half-Heusler LiAlSi | PBEsol+D3(BJ) (remark: without LO-TO splitting) | top optical phonon: 391 cm⁻¹
AuGaO2 in R-3m | DFT (PBEsol) (remark: without LO-TO splitting) | top optical phonon: 663 cm⁻¹